Calculated properties

- beta-Si₃N₄ (space group P6₃/m, #176), germanium on the silicon site, charge -1, spin 1/2, about Cs symmetry, nucleus: Si with 4 N at 1.70 to 1.75 Å, 3.15 Å from the atom with the most spin: r2SCAN on HSE06 geometries (remark: this charge is never the stable one; the isotropic part lacks core polarization) ²⁹Si Fermi contact term -23.2 MHz, ²⁹Si dipolar hyperfine coupling T (A∥ = a_iso + 2T) -1.18 MHz
- diamond cubic Si, substitutional manganese, charge +1, spin 1, about Td symmetry, nucleus: Si with 3 Si at 2.35 Å and 1 Mn at 2.49 Å, 2.49 Å from the atom with the most spin, mean of 4 alike: PBEsol on HSE06 geometries (remark: may be spin-contaminated; the isotropic part lacks core polarization) ²⁹Si Fermi contact term 39.6 MHz, ²⁹Si dipolar hyperfine coupling T (A∥ = a_iso + 2T) 7.27 MHz
- alpha-quartz SiO₂ (space group P3₂21, #154), hydrogen interstitial complexed with magnesium on the silicon site, charge 0, spin 1/2, about C1 symmetry, nucleus: Si with 4 O at 1.61 Å, 1.61 Å from the atom with the most spin: DFT-HSE06 (remark: the isotropic part lacks core polarization) ²⁹Si Fermi contact term 20.4 MHz, ²⁹Si dipolar hyperfine coupling T (A∥ = a_iso + 2T) 0.61 MHz
- sinoite (Si₂N₂O), nitrogen vacancy defect complexed with fluorine on the oxygen site, charge -1, spin 1/2, about C1 symmetry, nucleus: Si with 1 O at 1.66 Å, 2 N at 1.78 to 1.81 Å and 1 Si at 2.52 Å, 3.01 Å from the atom with the most spin: r2SCAN on HSE06 geometries (remark: the isotropic part lacks core polarization) ²⁹Si Fermi contact term 14.9 MHz, ²⁹Si dipolar hyperfine coupling T (A∥ = a_iso + 2T) -10.0 MHz
- 3C-SiC (space group F-43m), vacancy of Si, 3C polytype, charge -1, spin 3/2, about Td symmetry, nucleus: Si with 4 C at 1.89 Å, 3.46 Å from the atom with the most spin, mean of 12 alike: PBEsol on HSE06 geometries (remark: the isotropic part lacks core polarization) ²⁹Si Fermi contact term 0.46 MHz, ²⁹Si dipolar hyperfine coupling T (A∥ = a_iso + 2T) -0.13 MHz
- zinc-blende SiGe, hydrogen interstitial complexed with a silicon vacancy defect, an ordered alloy, charge -1, spin 1, about C3v symmetry, nucleus: Si with 4 Ge at 2.40 to 2.41 Å, 6.19 Å from the atom with the most spin, mean of 6 alike: r2SCAN on HSE06 geometries (remark: the isotropic part lacks core polarization) ²⁹Si Fermi contact term -6.27 MHz, ²⁹Si dipolar hyperfine coupling T (A∥ = a_iso + 2T) -1.16 MHz